Computed values

- V7Ni6C8 (P6/m): PBE volume 10 A^3/atom
- CrFeO$_4$, 2D sheet, ε$_{yy}$ = +3%, other strain components zero, y in-plane and ⊥ shortest lattice vector: PBEsol work function 7.0 eV
- orthorhombic NbCrS$_4$ (Cmmm, orthorhombic), ferromagnetic order: r²SCAN density of states N(E) averaged over approximately E$_F$ ± 0.4 eV 0.355 states/eV per atom, spin polarization near E$_F$ 51.32 %, max. atomic spin moment m$_s$ 2.653 μ_B
- orthorhombic Co$_{11}$Ru (Pmm2, orthorhombic): PBE longest Co bond length in the first coordination shell 2.548 Å